- tetragonal ZrNi6Al [#123], Cu incorporated on the Ni sublattice (Cu_Ni) (next to 4 Al and 8 Ni), 1 in 24: DFT (r2SCAN) energy of substitution 0.04 eV
- BaSrCuGe, thin (11-20)-oriented layer, about 9 Å thick (on the ordered crystal's own axes), with La for the outermost Ba: SOGGA calculated E_gap 0.00 eV
- tetragonal Hf4PtPd [#123], Zn incorporated on the Pt sublattice (Zn_Pt), 1 in 4: DFT (PBEsol) DOS near EF (about ±0.4 eV) 0.630 states/eV per atom
- A15 Cr3Si: DFT (LDA) DOS near EF (about ±0.4 eV) 0.697 states/eV per atom